Computed values

Crystal; Case; Method; Remark; Initial-state ΔBE(O 1s) vs. the O mean in the defect-free film [eV]; Initial-state O 1s core-level shift (CLS) from the same atom's binding energy in the pristine structure [eV]
In-Ga-Zn oxide (amorphous, 1:3:6 metal atomic ratio); "O atom (bonded to 2 Ga and 1 Zn; 3.65 Å from the defect) at interstitial H (charge -1; as a hydroxyl; nearest metals Ga at 2.5 Å, Zn at 2.7 Å, Ga at 2.8 Å, Zn at 2.9 Å and In at 2.9 Å)"; r²SCAN; "not checked against measurements; a learned potential made the glass; metals trap two of the electrons, and in HSE06 such forms are almost never as stable as charge +1; includes a lasting rearrangement of the glass; without the cell's charged background, about 0.2 eV higher per unit of positive charge; with the core hole its sign may differ"; -0.09; 0.08
a-In-Ga-O (cation ratio In:Ga = 1:5); "O atom (bonded to 3 Ga; 3.91 Å from the defect) at an O vacancy (charge +2; the missing O was bonded to 1 In and 2 Ga; nearest metals Ga at 2.2 Å, Ga at 2.4 Å, Ga at 2.8 Å, Ga at 2.8 Å and In at 2.9 Å)"; r²SCAN; "not checked against measurements; a learned potential made the glass; without the cell's charged background, about 0.2 eV higher per unit of positive charge; with the core hole its sign may differ"; -0.15; -0.03